Within DFT (PBEsol), La2MnFeO6 (space group P4/mmm) is found to have a DOS within ~0.2 eV of E_F of 0.311 states/eV per atom, a spin polarization near the Fermi level of -40.93 % and a largest on-site spin moment of 3.196 μ_B. Within DFT (PBE), dichromium nitride (space group P-31m) (same cell size and shape as Ta2N) is found to have a DOS within ~0.2 eV of E_F of 1.395 states/eV per atom, a spin polarization near the Fermi level of 27.64 % and a largest on-site spin moment of 0.754 μ_B. TiWCN (space group P3m1) (uniaxially strained by -1% along [0001]) was studied in DFT-LDA, where its DOS within ~0.2 eV of E_F equals 0.532 states/eV per atom, its average Fermi velocity equals 2.420 10⁵ m/s, its largest on-site spin moment equals 0.000 μ_B, its strain energy E_s equals 2.487 meV/atom and its longitudinal stress in uniaxial tension (+) or compression (−) equals -8.564 GPa. TiSSe (space group P-3m1) (uniaxially strained by +2% along [1-100]) was studied in PBE+D3(BJ), where its DOS within ~0.2 eV of E_F equals 0.275 states/eV per atom, its strain energy E_s equals 2.666 meV/atom and its longitudinal stress in uniaxial tension (+) or compression (−) equals 2.423 GPa. AuMn (space group Pm-3m) (same cell size and shape as NiMn) was studied in DFT (PBEsol), where its DOS within ~0.2 eV of E_F equals 0.979 states/eV per atom, its average Fermi velocity equals 3.742 10⁵ m/s, its spin polarization near the Fermi level equals -56.41 %, its second-order elastic constant C11 equals 415.4 GPa, its second-order elastic constant C12 equals 465.7 GPa and its second-order elastic constant C44 equals 214.8 GPa. cobalt monogermanide (space group P-3m1) was studied in DFT (PBE), where its DOS within ~0.2 eV of E_F equals 0.818 states/eV per atom, its spin polarization near the Fermi level equals -44.37 % and its largest on-site spin moment equals 1.872 μ_B. Within rSCAN, HgZnSb (space group P4/nmm) (remark: doubtful) is found to have a DOS within ~0.2 eV of E_F of 0.268 states/eV per atom. Within r2SCAN+rVV10, Ga3N2Sb (space group P3m1) ((0001) plane strained biaxially by +2.25%, remaining dimensions unchanged) (remark: doubtful: the k-mesh, or the interpolation on it, may be too coarse) is found to have a DOS within ~0.2 eV of E_F of 0.170 states/eV per atom. Within r2SCAN meta-GGA, AgY2Ge2 (space group P4/mbm) (remark: doubtful: the average over energy may be far from the value at the Fermi level itself, and can even change the other way) is found to have a DOS within ~0.2 eV of E_F of 0.461 states/eV per atom. Within DFT (PBE), TaTiSi2 (space group Cmmm) is found to have a DOS within ~0.2 eV of E_F of 0.552 states/eV per atom. body-centered tetragonal tin (space group I4/mmm) (uniaxially strained by -2.4% along [100]) was studied in WC+SOC, where its DOS within ~0.2 eV of E_F equals 0.553 states/eV per atom and its average Fermi velocity equals 14.61 10⁵ m/s. Within r2SCAN meta-GGA, PtNiAgCu5 (space group Pmm2) is found to have a DOS within ~0.2 eV of E_F of 0.413 states/eV per atom. Within r2SCAN meta-GGA, Re3Fe3Pt2 (space group Amm2) (uniaxially strained by -4.5% along [001]) is found to have a DOS within ~0.2 eV of E_F of 0.788 states/eV per atom, a spin polarization near the Fermi level of -11.74 % and a largest on-site spin moment of 2.450 μ_B. Within RPBE, ordered Mn3Ge0.5Si0.5 (space group P4/mmm) (remark: not the ground state) is found to have a DOS within ~0.2 eV of E_F of 1.069 states/eV per atom, a spin polarization near the Fermi level of 47.38 % and a largest on-site spin moment of 1.886 μ_B. Within r2SCAN meta-GGA, VSn2S2Se4 (space group C2/m) is found to have a DOS within ~0.2 eV of E_F of 0.444 states/eV per atom, a spin polarization near the Fermi level of 64.87 % and a largest on-site spin moment of 1.392 μ_B. Bi2SbTe3 (space group P-3m1) was studied in r2SCAN meta-GGA, where its DOS within ~0.2 eV of E_F equals 0.607 states/eV per atom. SbTaAs2Cl2 (space group P3m1) (under 2 GPa pressure) was studied in PBE+D3(BJ), where its DOS within ~0.2 eV of E_F equals 0.765 states/eV per atom. Heusler MnRu2Si ((001) plane strained biaxially by +3%, remaining dimensions unchanged) was studied in DFT (PBEsol), where its DOS within ~0.2 eV of E_F equals 0.608 states/eV per atom, its average Fermi velocity equals 2.893 10⁵ m/s, its spin polarization near the Fermi level equals 94.37 %, its largest on-site spin moment equals 2.941 μ_B, its strain energy E_s equals 39.88 meV/atom and its mean biaxial stress (tension positive) equals 16.05 GPa. Within DFT (PBE), WC-type vanadium carbide ((0001) plane strained biaxially by +2%, remaining dimensions unchanged) is found to have a DOS within ~0.2 eV of E_F of 0.737 states/eV per atom, an average Fermi velocity of 2.656 10⁵ m/s, a spin polarization near the Fermi level of -5.04 % and a largest on-site spin moment of 0.509 μ_B. Within DFT (PBEsol), Ba2BiSbO6 (space group P4/mmm) (+2.4% [001]/[110] shear strain) is found to have a DOS within ~0.2 eV of E_F of 0.149 states/eV per atom, a strain energy E_s of 1.442 meV/atom and a tangential stress of 1.214 GPa. PtMoSi (space group P-62m) (under 3 GPa pressure) was studied in DFT (PBE), where its DOS within ~0.2 eV of E_F equals 0.567 states/eV per atom. dyscrasite (Ag3Sb) (space group Pmm2) (+4.5% [001]/[010] shear strain) was studied in DFT (PBEsol), where its DOS within ~0.2 eV of E_F equals 0.290 states/eV per atom and its average Fermi velocity equals 9.403 10⁵ m/s. Within DFT (PBE), Sc3Ta3Bi2 (space group Amm2) (under 2 GPa pressure) is found to have a DOS within ~0.2 eV of E_F of 0.978 states/eV per atom. Within r2SCAN meta-GGA, Ru9Rh (space group P-6m2) is found to have a DOS within ~0.2 eV of E_F of 0.828 states/eV per atom.